Calculated properties

Co substituting for W at the coincidence interface of tetragonal WSi2(110) with Ti-terminated TiN(111), substituting on the most compressed W site, one solute atom per 0.71 nm², matched at 4:9 surface cells, rotated by 0.2°, TiN strained by 1.2% and 0.4% / r²SCAN (remark: not checked against measurements; an idealized interface, with no sites tried inside the TiN) / E_seg vs. substitutional solute in bulk WSi2 (E_seg < 0: segregation favored) -0.14 eV
In-Zn-O in the amorphous phase (In:Zn at. ratio 1:1), Zn atom (neighbours O at 1.89, 1.97 and 2.06 Å; H at 1.60 Å; nearest metal Zn at 2.80 Å; 1.6 Å from the defect) at interstitial H (charge -1; as H on metal; nearest metals Zn at 1.6 Å, In at 2.0 Å, Zn at 2.4 Å, Zn at 2.7 Å and Zn at 3.1 Å) / HSE06 on r²SCAN geometries (remark: such values missed their lab check; a learned potential made the glass; usually not the lowest form at this charge; includes a lasting rearrangement of the glass; the sign means little, as η is near 1) / ⁶⁷Zn quadrupolar coupling constant C_Q -19.9 MHz / asymmetry parameter η of the electric field gradient tensor 0.95
In-Ga-O in the amorphous phase (In:Ga at. ratio 3:1), O atom (bonded to 2 In and 1 Ga; to 3 In and 1 Ga without the defect; 2.11 Å from the defect) at interstitial H (charge +1; as a hydroxyl; nearest metals Ga at 2.5 Å, In at 2.5 Å, In at 2.6 Å, In at 2.6 Å and In at 3.1 Å) / LAK on r²SCAN geometries (remark: such values missed their lab check; a learned potential made the glass) / nuclear quadrupole coupling constant C_Q of ¹⁷O 3.37 MHz
bilayer of GaSe-type GaInS2 (S-In-Ga-S from the bottom) on SnS2 in AbC BccB stacking, stacking listed bottom to top, anions in uppercase, layers strained to a common in-plane lattice constant / rev-vdW-DF2 (remark: not checked against measurements) / valence-band maximum (VBM) vs. vacuum above the slab -6.265 eV / CB edge position vs. top vacuum level -5.137 eV
α-Al2O3 [R-3c], Re on Al's site, charge -1, spin 1/2, about C1 symmetry, nucleus: Al with 6 O at 1.81 to 1.98 Å, 3.47 Å from the atom with the most spin / DD-PBE0 on HSE06 geometries / ²⁷Al quadrupolar coupling constant -4.30 MHz / Voronoi spin population of the atom 0.003 electrons
reaction H2* → 2 H* on Al-terminated Al3Ti(110) precovered with 21.4 H per nm², simulation cell of 1.4 nm² in the surface plane / harmonic transition-state theory on RPBE//rev-vdW-DF2 (remark: the surface itself rearranges; the barrier may be too high, as the path starts above the reactants' lowest state; the layer rearranges into a higher form than its reference, and a lower one may exist; DFT didn't follow the whole path) / log10 of the reverse reaction rate per site in s⁻¹ at unit coverages and 300 °C 2.6
wurtzite GaN [P63mc], Mn on Ga's site next to a vacancy of Ga, charge 0, spin 5/2, about Cs symmetry, nucleus: Ga with 4 N at 1.92 to 1.95 Å, 5.54 Å from the atom with the most spin, mean of 2 alike / DD-PBE0 on HSE06 geometries (remark: may be spin-contaminated; the isotropic part lacks core polarization) / ⁶⁹Ga isotropic hyperfine coupling -19.4 MHz / b(⁶⁹Ga) (axial hf term, A∥ = a + 2b) -0.20 MHz
tetragonal strontium titanium oxide, Ni replacing Ti (Ni_Ti), spin state with total moment 1 μB for defect charge -1 and 2 μB for defect charge -2 / HSE06 (remark: one charge is never the lowest (negative U); depends on the cell's size; may include a distortion of the host itself) / mass-weighted displacement ΔQ between charge states -1 and -2 2.23 amu^½ Å / maximum displacement of any atom between the q = -1 and q = -2 geometries 0.15 Å
hydroxylated (0001) surface of hexagonal La2O3 with 10.0 OH groups per nm², surface O atom (bonded to 2 La, and to Ta of the adsorbate; 0.2 Å below the adsorbate-free surface's top heavy atom) beside the adsorbed product of the step O-Ta(NtBu)(NEt2)2* + H2O → O-Ta(NtBu)(NEt2)(OH)* + HNEt2 (earlier: Ta(NtBu)(NEt2)3 binds at O-H and loses NEt2 as HNEt2), θ = 0.83 nm⁻² / PBEsol ΔSCF on r²SCAN+rVV10 geometries (remark: its lab check passed, but had no case like this; one of several forms of this termination; the surface is metastable, as it has a lower form; the substrate's O line converged slowly; the product may have lower forms; a little less sure, as it converged slowly) / O 1s BE shift from the substrate signal 0.83 eV
clean (101)-oriented anatase-type TiO2 surface, O atom (bonded to H and C; donating an H bond to O) of intact adsorbed EtCOOH, θ = 0.86 nm⁻² / PBEsol ΔSCF on r²SCAN+rVV10 geometries (remark: not checked against measurements) / core-level O 1s binding-energy shift (relative to O bonded to H and C in gaseous EtCOOH) -1.12 eV
amorphous In-Ga-Zn oxide (In:Ga:Zn = 2:1:1), O atom (neighbours Ga at 1.89 Å (which has 5 O), In at 2.14 Å (6 O), In at 2.18 Å (6 O), In at 2.48 Å (6 O)), defect-free, quenched sample 8, 1 eV broadening, energy scale calibrated to ZnO's measured peak / r²SCAN with a full core hole (remark: not checked against measurements; a learned potential made the glass) / peak absorption cross section at the oxygen K edge (1st peak out of 3) 1.07 Mb / σ_peak (O K-edge, 2nd of 3 peaks) 0.81 Mb / maximum cross-section of the 3rd of 3 peaks in the O K-edge absorption spectrum 0.86 Mb
cubic titanium monocarbide [#225], vacancy-mediated Hf diffusion, Ti-site substitutional–vacancy pair, vacancy also on the Ti site / optB86b-vdW on r²SCAN geometries (remark: not checked against measurements; a lower path may be missing; activation energies built on it missed their lab check) / barrier to long-range 3D migration 5.86 eV / highest transition-state energy among the impurity hops, referenced to the ground-state impurity–vacancy complex 5.86 eV
alpha-germanium, Sb–vacancy pair (E center) (V_Ge–Sb_Ge), at the measured lattice, charge -1, spin 1, about C3v symmetry, nucleus: Ge with 3 Ge at 2.48 to 2.50 Å, with the most spin, mean of 3 alike / PBEsol on HSE06 geometries (remark: the ground state is unsure; probably depends on the cell's size; the isotropic part lacks core polarization) / isotropic ⁷³Ge hyperfine constant -58.0 MHz / uniaxial part (A∥ − A_iso)/2 of the Ge-73 hyperfine tensor -3.02 MHz
amorphous InGaZnO_x (In/Ga/Zn molar ratio 1/3/6), O atom (bonded to 1 Ga and 2 Zn at 1.83 to 2.02 Å), defect-free, melt-quenched sample 6 / r²SCAN (remark: such values missed their lab check; a learned potential made the glass) / nuclear quadrupole coupling constant C_Q of ¹⁷O 4.99 MHz / asymmetry parameter η of the electric field gradient tensor 0.74
CO(ads) on (Al,Co)-terminated CoAl(110) with AlCl(ads) already present at 6.6 nm⁻², simulation cell of 0.91 nm² in the surface plane / rev-vdW-DF2 / shortest interfacial C–Co bond, adsorbate C to surface Co 1.73 Å / C–O bond length in the adsorbate 1.17 Å
trigonal tantalum hemicarbide [#164], diffusion of interstitial Cl, ground state Cl_C with the C atom pushed out, fast direction lying in (001), p(HCl) = p(H2) = 1 bar, infinite dilution, compound formation suppressed / RPBE + harmonic transition-state theory on rescaled r²SCAN geometries and vibrations (remark: not checked against measurements; the lowest interstitial has a host atom off its site, which may take a high barrier to reach; in the undisturbed crystal it would dissolve less, bind to vacancies more strongly and perhaps move faster; one saddle of the network is mostly a move of host atoms, with an assumed prefactor; one hop wasn't confirmed by a DFT saddle, so a barrier may be higher; reaching this path from the most stable site may cost more) / common logarithm of the permeability coefficient in atoms per metre per second at 100 °C -90.8 / common logarithm of the permeability coefficient in atoms per metre per second at 400 °C -42.9 / common logarithm of the permeability coefficient in atoms per metre per second at 800 °C -20.7